Calculated properties

ordered Na0.75Li0.25I [P-43m]; PBE; Poisson's ratio (Hill average): 0.403; longitudinal speed of sound in a polycrystal: 2.275 km/s; transverse speed of sound in a polycrystal: 0.917 km/s; elastic Debye temperature: 88.57 K
Bi1 Sb1 Se1 Te2, 2D slab, +3% in-plane biaxial strain; PBEsol (remark: doubtful); electron affinity: 5.0 eV
C1 N3 Nb2 Ta2 [Cmmm]; PET-MAD-S 1.6 (machine-learned potential); lowest optical phonon at the zone centre (negative if imaginary): 79.78 cm⁻¹
LaCuNCl [R3m]; PET-MAD-S 1.6 (machine-learned potential); bulk modulus: 63 GPa